Computed values

With DFT (r2SCAN), we obtain for Ga3AlN3P (space group P3m1, no. 156) (remark: doubtful: it includes the strain energy of another functional's geometry) an energy of formation of -0.49 eV/atom. With PET-OMAD-S (machine-learned potential), we obtain for VW3Ge2Si6 (space group C2/m, no. 12) an energy of formation of -0.35 eV/atom. Calculations on Ba2SnTiO6 (space group P4mm, no. 99) with LAK (remark: doubtful: it includes the strain energy of another functional's geometry) yield an energy of formation of -2.98 eV/atom. Calculations on BaSr3Sn4O12 (space group Pmm2, no. 25) with AM05 (remark: doubtful: it includes the strain energy of another functional's geometry) yield an energy of formation of -2.20 eV/atom.